Calculated properties

MoPt₅ (space group No. 123) by PET-OMat-S (machine-learned potential) -> Hill-averaged shear modulus GH 81.87 GPa, isotropic Young's modulus in the Voigt–Reuss–Hill (VRH) scheme 220.8 GPa, elastic stiffness coefficient c11 392.1 GPa, elastic stiffness coefficient c12 137.9 GPa, elastic stiffness coefficient c13 197.6 GPa, elastic stiffness coefficient c33 331.8 GPa
Cs2CdGeO4 (space group I-4) by r2SCAN meta-GGA -> Hill-averaged shear modulus GH 18.21 GPa, isotropic Young's modulus in the Voigt–Reuss–Hill (VRH) scheme 49.16 GPa, elastic stiffness coefficient c11 107.9 GPa, elastic stiffness coefficient c12 32.52 GPa, elastic stiffness coefficient c13 46.51 GPa